When BiErO₄ [C2/c, No. 15] is calculated with HSE06 (remark: 4f levels left out), the theoretical least direct gap is 2.25 eV, the theoretical band gap with spin-orbit coupling is 2.18 eV and the theoretical least direct gap with spin-orbit coupling is 2.27 eV. When C₁₆H₄N₄Cl₄ [P-1, No. 2] is calculated with HSE06, the theoretical least direct gap is 2.28 eV and the theoretical band gap with spin-orbit coupling is 2.25 eV. We ran HSE06 on MgGa2Te4 [R-3m] and found that its theoretical least direct gap is 0.64 eV, its theoretical band gap with spin-orbit coupling is 0.36 eV and its theoretical least direct gap with spin-orbit coupling is 0.36 eV. We ran r2SCAN on RbSrTaO4 [P21/m] and found that its theoretical least direct gap is 4.66 eV and its theoretical band gap with spin-orbit coupling is 4.63 eV. When Cu(BF4)F [C2/c] is calculated with HSE06, the theoretical least direct gap is 5.15 eV. We ran HSE06 on UI2F [R3m] and found that its theoretical least direct gap is 2.03 eV. We ran GW (G0W0@r²SCAN) on K₂S [Fm-3m, No. 225] and found that its theoretical least direct gap is 4.53 eV, its quasiparticle weight at valence top is 0.76 and its quasiparticle weight at conduction bottom is 0.84. When In2TeO6 [Pnnm] is calculated with HSE06, the theoretical least direct gap is 3.40 eV, the theoretical band gap with spin-orbit coupling is 3.41 eV and the theoretical least direct gap with spin-orbit coupling is 3.41 eV.